Calculated properties

Q: What does r2SCAN+rVV10 give for Cr3Si-type Nb₃Si?
A: The density of states within about 0.2 eV of the Fermi level is 1.230 states/eV per atom.

Task: estimate the PBE+D3 result for CeP (space group Fm-3m) (remark: doubtful).
Answer: density of states within about 0.2 eV of the Fermi level 2.358 states/eV per atom and spin polarisation near the Fermi level 59.45 %

Task: estimate the DFT-PBEsol result for GdPtHgZn (space group #216).
Answer: density of states within about 0.2 eV of the Fermi level 0.570 states/eV per atom, mean Fermi velocity 6.896 10⁵ m/s, spin polarisation near the Fermi level -1.99 % and largest spin moment on one atom 6.975 μB

Task: estimate the DFT (r2SCAN) result for Sc₆FeTe₂ (space group #189).
Answer: density of states within about 0.2 eV of the Fermi level 1.020 states/eV per atom

Q: What does DFT-PBE give for full-Heusler Co₂VSi?
A: The density of states within about 0.2 eV of the Fermi level is 0.922 states/eV per atom, the mean Fermi velocity is 2.046 10⁵ m/s, the spin polarisation near the Fermi level is 35.08 % and the largest spin moment on one atom is 1.024 μB.

Q: What does WC+SOC give for Pd₅AuSn₂ (space group #38) (at 8 GPa)?
A: The density of states within about 0.2 eV of the Fermi level is 0.351 states/eV per atom.

Task: estimate the DFT-PBEsol result for Zr₃N₂ (space group #167) (-1.5% biaxial strain in the (10-10) plane, other dimensions held).
Answer: density of states within about 0.2 eV of the Fermi level 0.404 states/eV per atom, energy relative to the unstrained cell 10.85 meV/atom and mean in-plane stress, positive in tension -8.164 GPa

Task: estimate the WC result for PtNi₅ (space group #65).
Answer: density of states within about 0.2 eV of the Fermi level 1.651 states/eV per atom, spin polarisation near the Fermi level -74.39 % and largest spin moment on one atom 0.711 μB